{"compound": "antipolar Pbca-ZrO2 with 6.25% of the host cations replaced by silicon", "system": "coherent with the (001) plane of the polar phase at +3% biaxial strain, in its own most stable orientation, one SQS supercell (Zr30Si2O64)", "method": "HSE06 on r2SCAN+rVV10 geometries", "remark": "not checked against measurements", "energy relative to the monoclinic film [meV per formula unit]": 150.7}
{"compound": "antipolar Pbca-Hf0.5Zr0.5O2 with 6.25% of the host cations replaced by silicon", "system": "coherent with the (001) plane of the polar phase at +3% biaxial strain, in its own most stable orientation, one SQS supercell (Hf15Zr15Si2O64)", "method": "DFT-LDA", "remark": "not checked against measurements", "energy relative to the monoclinic film [meV per formula unit]": 113.9}